Simulation summary

According to DFT (PBEsol), a periodic anatase TiO2/HfO2 (001) heterostructure (5 and 1 cation planes in turn, stress-free, space group C2, the ideal anatase cell's axes a ≤ b, single domain at 0 K and fixed strain) (remark: the same calculation in r2SCAN+rVV10 missed its lab check; functionals disagree on whether it's polar; the cell is polar, so this may be a frozen ferroelectric's response; its symmetry isn't settled) has an average total (electronic + ionic) dielectric constant of 62.6, a static dielectric constant perpendicular to the layers of 25.2, a zero-frequency relative permittivity along a of 81.2, a static permittivity in the b direction of 81.2 and a static k value in the c direction of 25.2.
According to DFT-LDA, tetragonal (P42/nmc) ZrO2 with Sr on 6.25% of the cation sites and Ta on 12.5% of the cation sites (stress-free, one quasi-random Zr26Ta4Sr2O64 cell) (remark: the same calculation in r2SCAN+rVV10 missed its lab check) has a one third of the trace of the static dielectric tensor at fixed strain of 45.9, an ε_min^S (static, smallest principal value) of 24.6, an intermediate principal value of the clamped static dielectric tensor of 52.0 and a maximum principal value of the clamped static dielectric tensor (constant strain) of 61.3.
According to HSE06 hybrid DFT, Hf0.5Zr0.5O2:Eu (12.5 cat%) in the monoclinic P21/c phase with compensating V_O on 3.12% of sites (zero stress, one Hf14Zr14Eu4O62 special quasirandom structure (SQS)) has a one third of the trace of the static dielectric tensor at fixed strain of 18.3, an ε_min^S (static, smallest principal value) of 15.9, an intermediate principal value of the clamped static dielectric tensor of 18.7 and a maximum principal value of the clamped static dielectric tensor (constant strain) of 20.3.
According to DFT (PBEsol), monoclinic Hf0.5Zr0.5O2, space group P21/c, with La on 6.25% and W on 3.12% of cation sites (zero stress, one Zr15Hf14La2WO64 special quasirandom structure (SQS)) has a one third of the trace of the static dielectric tensor at fixed strain of 21.1, an ε_min^S (static, smallest principal value) of 17.0, an intermediate principal value of the clamped static dielectric tensor of 22.0 and a maximum principal value of the clamped static dielectric tensor (constant strain) of 24.4.
At the DFT (PBEsol) level, P21/c-phase Hf0.5Zr0.5O2 with 6.25% of the cation sites taken by La and 3.12% of the anion sites taken by H (zero stress, one Hf15Zr15La2O62H2 special quasirandom structure (SQS)) shows a one third of the trace of the static dielectric tensor at fixed strain of 20.0, an ε_min^S (static, smallest principal value) of 16.6, an intermediate principal value of the clamped static dielectric tensor of 20.9 and a maximum principal value of the clamped static dielectric tensor (constant strain) of 22.6.
At the r2SCAN meta-GGA level, tetragonal (P42/nmc) HfO2 with S on 6.25% of the anion sites (stress-free, Hf32O60S4 cell) (remark: the same calculation in r2SCAN+rVV10 missed its lab check; the tetragonal cell is distorted, and is tetragonal only on average; linear only in small fields) shows a one third of the trace of the static dielectric tensor at fixed strain of 30.0, an ε_min^S (static, smallest principal value) of 20.2, an intermediate principal value of the clamped static dielectric tensor of 33.9 and a maximum principal value of the clamped static dielectric tensor (constant strain) of 35.9.
At the r2SCAN+rVV10 with PBEsol's Born charges and ε∞ level, perovskite SrZrO3 with 1 Bi for Sr and 1 Li for Sr in 8 formula units (lowest arrangement found, stress-free, space group Pm, pseudocubic axes a ≤ b ≤ c, single domain at 0 K and fixed strain) (remark: this method missed its lab check; another form of the cell is lower in this method; the cell is polar, so this may be a frozen ferroelectric's response) shows an average total (electronic + ionic) dielectric constant of 39.0, a zero-frequency relative permittivity along a of 34.4, a static permittivity in the b direction of 37.6 and a static k value in the c direction of 45.0.
According to r2SCAN meta-GGA, monoclinic P21/c ZrO2 doped with 6.25% Sn on the cation sites (epitaxially strained to the (111) plane of the polar phase at +2% biaxial strain, in its own lowest-energy orientation, single Zr30Sn2O64 SQS) (remark: not checked against measurements) has a one third of the trace of the static dielectric tensor at fixed strain of 21.3, an out-of-plane static permittivity at fixed strain, long axis about 55° and twofold axis about 55° from the film normal, with the normal inside the obtuse monoclinic angle of 21.9, a tr(ε∞)/3 of 4.98, an ε_min^S (static, smallest principal value) of 17.8, an intermediate principal value of the clamped static dielectric tensor of 22.5 and a maximum principal value of the clamped static dielectric tensor (constant strain) of 23.5.
At the DFT-LDA level, t-phase (P42/nmc) HfO2 with Y and Ge dopants on 12.5% and 6.25% of the cation sites and compensating vacancies on 3.12% of the O sublattice (zero stress, one Hf26Y4Ge2O62 special quasirandom structure (SQS)) (remark: the same calculation in r2SCAN+rVV10 missed its lab check; the tetragonal cell is distorted, and is tetragonal only on average) shows a one third of the trace of the static dielectric tensor at fixed strain of 31.6, an ε_min^S (static, smallest principal value) of 26.5, an intermediate principal value of the clamped static dielectric tensor of 32.9 and a maximum principal value of the clamped static dielectric tensor (constant strain) of 35.4.
At the DFT-LDA level, t-phase (P42/nmc) Hf0.5Zr0.5O2 with Gd and Si dopants on 6.25% and 3.12% of the cation sites and compensating vacancies on 1.56% of the O sublattice (zero stress, one Zr15Hf14Gd2SiO63 special quasirandom structure (SQS)) (remark: the same calculation in r2SCAN+rVV10 missed its lab check) shows a one third of the trace of the static dielectric tensor at fixed strain of 32.3, an ε_min^S (static, smallest principal value) of 22.3, an intermediate principal value of the clamped static dielectric tensor of 37.0 and a maximum principal value of the clamped static dielectric tensor (constant strain) of 37.6.
According to r2SCAN+rVV10, tetragonal (P42/nmc) HfO2 with La on 6.25% of the cation sites and compensating vacancies on 1.56% of the O sites (clamped to the polar phase's (001) plane at 0% biaxial strain, in its own lowest orientation, one quasi-random Hf30La2O63 cell) (remark: this method missed its lab check; the tetragonal cell is distorted, and is tetragonal only on average) has a one third of the trace of the static dielectric tensor at fixed strain of 28.0, a static ε33^S/ε0 (axis 3 along both the film normal and the fourfold axis) of 24.0, an ε_min^S (static, smallest principal value) of 23.2, an intermediate principal value of the clamped static dielectric tensor of 24.1 and a maximum principal value of the clamped static dielectric tensor (constant strain) of 36.7.
At the DFT (PBEsol) level, perovskite KTaO3 with 4 K replaced by Na in a supercell of 8 formula units (one quasi-random cell, stress-free, space group Pmmm, pseudocubic axes a ≤ b ≤ c, single domain at 0 K and fixed strain) (remark: the same calculation in r2SCAN+rVV10 missed its lab check; a very soft mode makes the permittivity uncertain along one axis; functionals give different space groups; the soft mode is very sensitive to the pseudopotentials) shows an average total (electronic + ionic) dielectric constant of 620, a zero-frequency relative permittivity along a of 435, a static permittivity in the b direction of 810 and a static k value in the c direction of 610.
At the DFT (PBEsol) level, polar orthorhombic (Pca21) Hf0.5Zr0.5O2 with La on 6.25% of the cation sites, Gd on 6.25% of the cation sites and compensating vacancies on 3.12% of the O sites (stress-free, one quasi-random Hf14Zr14La2Gd2O62 cell) shows a one third of the trace of the static dielectric tensor at fixed strain of 25.8, a static k value along the long a-axis at fixed strain of 22.6, a κ along b (static, fixed strain) of 26.8 and a low-frequency dielectric constant along [001], the polar axis, at constant strain of 27.9.
According to DFT-LDA, Hf0.25Zr0.75O2 in the tetragonal P42/nmc structure with Ga replacing 12.5% of the cations, charge-balanced by vacancies on 3.12% of the O sites (zero stress, one Zr21Hf7Ga4O62 special quasirandom structure (SQS)) (remark: the same calculation in r2SCAN+rVV10 missed its lab check; the tetragonal cell is distorted, and is tetragonal only on average) has a one third of the trace of the static dielectric tensor at fixed strain of 32.7, an ε_min^S (static, smallest principal value) of 24.5, an intermediate principal value of the clamped static dielectric tensor of 29.0 and a maximum principal value of the clamped static dielectric tensor (constant strain) of 44.7.
According to DFT (PBEsol), La-doped rutile TiO2 with 2 La replacing Ti and 2 interstitial Li per 8 formula units (lowest-energy ordering found, stress-free lattice, symmetry P1, ideal rutile axes chosen so that a ≤ b, single domain, mechanically clamped response at 0 K) (remark: the same calculation in r2SCAN+rVV10 missed its lab check; the rutile cell is partly reconstructed; undoped rutile TiO2 comes out much too soft) has an average total (electronic + ionic) dielectric constant of 21.8, a zero-frequency relative permittivity along a of 23.0, a static permittivity in the b direction of 22.1 and a static k value in the c direction of 20.2.
At the HSE06 hybrid DFT level, P42/nmc tetragonal HfO2:(La,H), La on 3.12% of cation sites, H on 1.56% of anion sites (zero stress, one Hf31LaO63H special quasirandom structure (SQS)) (remark: the same calculation in r2SCAN+rVV10 missed its lab check; the tetragonal cell is distorted, and is tetragonal only on average; the cell is held, and may deform if free; linear only in small fields; functionals disagree widely) shows a one third of the trace of the static dielectric tensor at fixed strain of 65.1, an ε_min^S (static, smallest principal value) of 18.8, an intermediate principal value of the clamped static dielectric tensor of 76.2 and a maximum principal value of the clamped static dielectric tensor (constant strain) of 100.2.